{"formula": "B2H6 adsorbed on hydroxylated α-Al2O3(0001) with 15.3 × 10¹⁴ bridging OH per cm²", "case": "coverage 0.73 × 10¹⁴ cm⁻², molecular state", "xc": "r²SCAN+rVV10", "adsorbate net charge from Bader analysis [e]": -0.02, "ΔE_vac on adsorption [eV]": 0.14}
{"formula": "BN(C(CH3)(NCH3))(CH3)(ads) on Co(0001)", "xc": "rev-vdW-DF2", "q_ads (Bader) [e]": -0.07, "change in work function due to adsorption of one adsorbate per 0.85 nm² [eV]": -1.88, "harmonic ν_max of the adsorbate [cm-1]": 3068}
{"formula": "atomic Ir adsorbed on Ir(111)", "xc": "rev-vdW-DF2", "q_ads (Bader) [e]": -0.06, "change in work function due to adsorption of one adsorbate per 1.03 nm² [eV]": -0.48, "harmonic ν_max of the adsorbate [cm-1]": 158}
{"formula": "CO2 adsorbed on Al/Ni-terminated NiAl(110) precovered with 8.5 CO per nm²", "case": "0.94 nm² cell", "xc": "rev-vdW-DF2", "q_ads (Bader) [e]": -0.01, "adsorption-induced work function change [eV]": -0.02, "harmonic ν_max of the adsorbate [cm-1]": 2353}
{"formula": "Mo(cyclo[CCHCHCHCHCH]) adsorbed on Si-terminated tetragonal MoSi2(112) precovered with 9.7 Si per nm²", "case": "periodic surface cell of 1.24 square nanometres", "xc": "rev-vdW-DF2", "remark": "the surface itself rearranges; the layer rearranges into a lower form than its reference", "q_ads (Bader) [e]": -0.46, "adsorption-induced work function change [eV]": -0.37, "harmonic ν_max of the adsorbate [cm-1]": 3096}
{"formula": "CCHCHCHCC* on Al-terminated Al3Ti(110)", "xc": "rev-vdW-DF2", "q_ads (Bader) [e]": -4.70, "change in work function due to adsorption of one adsorbate per 1.4 nm² [eV]": -0.14, "harmonic ν_max of the adsorbate [cm-1]": 3026}
{"formula": "Mn(MeCp)(CO)3 adsorbed on α-cristobalite SiO2(101) with 4.9 single silanols per nm²", "case": "coverage 0.61 per nm², intact", "xc": "r²SCAN+rVV10", "adsorbate net charge from Bader analysis [e]": 0.00, "ΔE_vac on adsorption [eV]": 0.05}
{"formula": "HfF4 on the Si(100)-(2×1):H surface, one H on every dimer atom", "case": "coverage 0.85 × 10¹⁴ cm⁻², molecular state", "xc": "r²SCAN+rVV10", "adsorbate net charge from Bader analysis [e]": -0.10, "ΔE_vac on adsorption [eV]": 0.47}
{"formula": "Rh(PF3)2/Rh(111)", "xc": "rev-vdW-DF2", "q_ads (Bader) [e]": -0.05, "change in work function due to adsorption of one adsorbate per 1.01 nm² [eV]": 0.23, "harmonic ν_max of the adsorbate [cm-1]": 860}
{"formula": "CH3C(CH2)CH2/Ru(0001)", "xc": "rev-vdW-DF2", "q_ads (Bader) [e]": -0.41, "change in work function due to adsorption of one adsorbate per 1.02 nm² [eV]": -0.90, "harmonic ν_max of the adsorbate [cm-1]": 2993}
{"formula": "Mo(N(CH3)2)/Mo(110)", "xc": "rev-vdW-DF2", "q_ads (Bader) [e]": -0.27, "change in work function due to adsorption of one adsorbate per 1.12 nm² [eV]": -0.71, "harmonic ν_max of the adsorbate [cm-1]": 2977}
{"formula": "CHNH2 on the mixed aluminum/iridium-terminated IrAl (110) surface", "xc": "rev-vdW-DF2", "q_ads (Bader) [e]": 0.10, "change in work function due to adsorption of one adsorbate per 1.02 nm² [eV]": -1.05, "harmonic ν_max of the adsorbate [cm-1]": 3488}
{"formula": "cyclo[CH(SiCl2)CHCHCHCH] adsorbed on Si-terminated C49-TiSi2(021) (axes a < c < b)", "xc": "rev-vdW-DF2", "q_ads (Bader) [e]": -1.28, "change in work function due to adsorption of one adsorbate per 1.36 nm² [eV]": -0.04, "harmonic ν_max of the adsorbate [cm-1]": 3111}
{"formula": "adsorbed PF2 on β-phase Mo2N(001) with a mixed Mo–N termination", "xc": "rev-vdW-DF2", "remark": "some starts fell apart, so it may be short-lived", "q_ads (Bader) [e]": -0.62, "change in work function due to adsorption of one adsorbate per 1.08 nm² [eV]": 0.48, "harmonic ν_max of the adsorbate [cm-1]": 738}
{"formula": "Si2H6 adsorbed on W(110)-(2×1)-O with 0.5 ML O in threefold hollows", "case": "coverage 0.88 × 10¹⁴ cm⁻², molecular state", "xc": "r²SCAN+rVV10", "remark": "at best metastable, as a reacted form is lower in r2SCAN+rVV10; some Bader basins are ill defined", "adsorbate net charge from Bader analysis [e]": 0.06}
{"formula": "clean TiN(100) with adsorbed GeCl4", "case": "coverage 0.86 × 10¹⁴ cm⁻², molecular state", "xc": "r²SCAN+rVV10", "remark": "partly dissociated, with a bond stretched by over 18%", "adsorbate net charge from Bader analysis [e]": -1.49, "work function change upon adsorption [eV]": 1.25}